Calculated properties

We ran r2SCAN on the (10-14) face of YThN2 in R-3m and found that its surface energy is 1.15 J/m².